Calculated properties

| crystal | system | theory | remark | hole capture cross-section σp at 300 K via direct multiphonon emission, defect charge q = +1 before capture [cm²] |
|---|---|---|---|---|
| baddeleyite-type HfO2 | Au(i) defect, total magnetic moment 1 μB for q = +2 and 0 μB for q = +1 | HISS + one-dimensional multiphonon theory with HSE06 coupling | one charge is never the lowest (negative U); one vibration describes it poorly; the host also self-traps holes; such values missed their lab check badly, and real capture can be far faster | 1.9e-20 |